Computed values

Within one-shot HSE06 on r2SCAN+rVV10 orbitals and geometries, an isolated slab with 6 metal-atom layers built from bulk ferroelectric Pca21 ZrO2 in the (001) orientation (polar axis [001], positive face: F⁻ added, negative face: O → F, 1 each per 27 Å²) (remark: not checked against measurements; rough, as the bare film leaves this phase) is found to have an energy change from the bare film (per pair of charges put on the faces, taking up HF and giving off H2O, negative if favorable) of -1.104 eV.

a freestanding (001)-oriented tetragonal Hf0.5Zr0.5O2 (P42/nmc) thin film with a thickness of 2 cation layers (3.6 x 3.6 x 5.2 Å reference cell for hkl, interleaved Hf and Zr planes, top and bottom surfaces each with 2 H2O adsorbed per 26 Å² cell) was studied in HSE06 on r2SCAN+rVV10 geometries (remark: the same calculation in r2SCAN+rVV10 missed its lab check; it may have no barrier to the lower form; the bare film was held to its symmetry; only metastable), where its energy change from the bare film (per H2O taken up, negative if favorable) equals -0.839 eV.